MoO₆Re, freestanding sheet | GGA-PBE (remark: doubtful) | work function: 6.0 eV